Simulation summary

| Crystal | Case | Functional | Remark | Initial-state Ga 1s binding-energy shift (relative to its element's mean in the defect-free film) [eV] | Initial-state Ga 1s binding-energy shift (relative to the same atom without the defect) [eV] |
|---|---|---|---|---|---|
| a-InGaZnO4 (low density, 4.75 g/cc) | Ga atom (bonded to 4 O; 3.96 Å from the defect) at an O vacancy holding one H (charge -1; as H on metal; the missing O was bonded to 1 In and 2 Ga; nearest metals Ga at 1.6 Å, Ga at 1.8 Å, In at 2.3 Å, Zn at 3.2 Å and Zn at 3.2 Å) | r²SCAN | not checked against measurements; a learned potential made the glass; metals trap two of the electrons, and in HSE06 such forms are almost never as stable as charge +1; without the cell's charged background, about 0.2 eV higher per unit of positive charge; with the core hole its sign may differ | -0.12 | 0.01 |